With DFT (r2SCAN), we obtain for YZr3Al8 intermetallic (space group R3m, rhombohedral) (remark: doubtful) a phonon-induced electrical resistivity parallel to the basal plane at 300 K of 35.47 μΩ·cm, a c-axis resistivity due to electron-phonon scattering at 300 K of 32.45 μΩ·cm, an electron-phonon coupling parameter of 0.134 and an electronic MFP λe (T = 300 K) of 10.04 nm.
Calculations on hexagonal hafnium diboride with DFT (PBEsol) yield a phonon-induced electrical resistivity parallel to the basal plane at 300 K of 4.434 μΩ·cm, an electron-phonon coupling parameter of 0.122 and an electronic MFP λe (T = 300 K) of 48.50 nm. When it is measured, the resistivity is 8.8 μΩ cm (293 K).
With DFT (PBEsol), we obtain for Mg5Ag intermetallic (space group R32, rhombohedral) (keeping the Mg5In lattice) a phonon-induced electrical resistivity parallel to the basal plane at 300 K of 7.837 μΩ·cm, a c-axis resistivity due to electron-phonon scattering at 300 K of 6.066 μΩ·cm, an electron-phonon coupling parameter of 0.299 and an electronic MFP λe (T = 300 K) of 18.48 nm.
With DFT (r2SCAN), we obtain for MgPtNiZn intermetallic (space group I-4m2, tetragonal) a phonon-induced electrical resistivity parallel to the basal plane at 300 K of 6.484 μΩ·cm, a c-axis resistivity due to electron-phonon scattering at 300 K of 3.291 μΩ·cm, an electron-phonon coupling parameter of 0.168 and an electronic MFP λe (T = 300 K) of 24.62 nm.
With DFT (r2SCAN), we obtain for CaTiCu2Ge (space group I-4m2) (on the lattice of CaTiIr2Ge) (remark: doubtful) a phonon-induced electrical resistivity parallel to the basal plane at 300 K of 98.94 μΩ·cm, a c-axis resistivity due to electron-phonon scattering at 300 K of 259.4 μΩ·cm, an electron-phonon coupling parameter of 0.346 and an electronic MFP λe (T = 300 K) of 3.299 nm.
Calculations on Zr3NbAl2C2 (space group P3m1) with DFT (r2SCAN) yield a phonon-induced electrical resistivity parallel to the basal plane at 300 K of 32.41 μΩ·cm, a c-axis resistivity due to electron-phonon scattering at 300 K of 58.98 μΩ·cm, an electron-phonon coupling parameter of 0.375 and an electronic MFP λe (T = 300 K) of 6.243 nm.
With DFT (r2SCAN), we obtain for YZrPt4Al2 intermetallic (space group P-6m2, hexagonal) a phonon-induced electrical resistivity parallel to the basal plane at 300 K of 17.80 μΩ·cm, a c-axis resistivity due to electron-phonon scattering at 300 K of 47.72 μΩ·cm, an electron-phonon coupling parameter of 0.359 and an electronic MFP λe (T = 300 K) of 7.371 nm.
Calculations on platinum (space group P63/mmc, hexagonal) with DFT (PBEsol) yield a phonon-induced electrical resistivity parallel to the basal plane at 300 K of 13.77 μΩ·cm, a c-axis resistivity due to electron-phonon scattering at 300 K of 30.94 μΩ·cm, an electron-phonon coupling parameter of 0.674 and an electronic MFP λe (T = 300 K) of 3.410 nm. In experiments on Pt (Fm-3m), the resistivity is 10.6 μΩ cm (bulk) and the electron–phonon coupling constant is 0.6 (empirical, from tunnelling, Tc and specific heat). In experiments on Pt (fcc, Fm-3m), the resistivity is 9.83 μΩ cm (273 K).
Calculations on Sc3Sb2Se (space group P-3m1) (on the lattice of Y3Sb2Se) with DFT (r2SCAN) yield a phonon-induced electrical resistivity parallel to the basal plane at 300 K of 53.96 μΩ·cm, a c-axis resistivity due to electron-phonon scattering at 300 K of 55.68 μΩ·cm, an electron-phonon coupling parameter of 0.385 and an electronic MFP λe (T = 300 K) of 4.477 nm.
Calculations on YTiHfIr2 (space group I-4m2) (on the lattice of YTiNbIr2) with DFT (PBEsol) yield a phonon-induced electrical resistivity parallel to the basal plane at 300 K of 43.13 μΩ·cm, a c-axis resistivity due to electron-phonon scattering at 300 K of 47.38 μΩ·cm, an electron-phonon coupling parameter of 0.387 and an electronic MFP λe (T = 300 K) of 4.076 nm.
Calculations on ZrTa2W3 intermetallic (space group P4/mmm, tetragonal) (keeping the ZrTa2Nb3 lattice) with DFT (r2SCAN) yield a phonon-induced electrical resistivity parallel to the basal plane at 300 K of 16.57 μΩ·cm, a c-axis resistivity due to electron-phonon scattering at 300 K of 46.78 μΩ·cm, an electron-phonon coupling parameter of 0.715 and an electronic MFP λe (T = 300 K) of 4.086 nm.
With DFT (PBEsol), we obtain for YPdSi2 (space group R-3m) (on the lattice of YPdGe2) a phonon-induced electrical resistivity parallel to the basal plane at 300 K of 25.64 μΩ·cm, a c-axis resistivity due to electron-phonon scattering at 300 K of 28.73 μΩ·cm, an electron-phonon coupling parameter of 0.547 and an electronic MFP λe (T = 300 K) of 6.487 nm.
With DFT (r2SCAN), we obtain for Ir1 La1 N1 Si1 (space group P4/nmm, tetragonal) a phonon-induced electrical resistivity parallel to the basal plane at 300 K of 38.65 μΩ·cm, a c-axis resistivity due to electron-phonon scattering at 300 K of 32.87 μΩ·cm, an electron-phonon coupling parameter of 0.499 and an electronic MFP λe (T = 300 K) of 5.745 nm.
With DFT (PBEsol), we obtain for La2Al2S (space group R-3m) (on the lattice of La2Al2Se) a phonon-induced electrical resistivity parallel to the basal plane at 300 K of 50.28 μΩ·cm, a c-axis resistivity due to electron-phonon scattering at 300 K of 51.79 μΩ·cm, an electron-phonon coupling parameter of 0.307 and an electronic MFP λe (T = 300 K) of 7.786 nm.
With DFT (r2SCAN), we obtain for BaLaZn2Sn2 intermetallic (space group P-3m1, trigonal) (keeping the BaSrZn2Sn2 lattice) (remark: doubtful) a phonon-induced electrical resistivity parallel to the basal plane at 300 K of 84.12 μΩ·cm, a c-axis resistivity due to electron-phonon scattering at 300 K of 4253 μΩ·cm, an electron-phonon coupling parameter of 0.512 and an electronic MFP λe (T = 300 K) of 3.415 nm.
With DFT (PBEsol), we obtain for TiNbC (space group I41md) (on the lattice of TiVC) a phonon-induced electrical resistivity parallel to the basal plane at 300 K of 24.55 μΩ·cm, a c-axis resistivity due to electron-phonon scattering at 300 K of 58.72 μΩ·cm, an electron-phonon coupling parameter of 0.423 and an electronic MFP λe (T = 300 K) of 4.273 nm.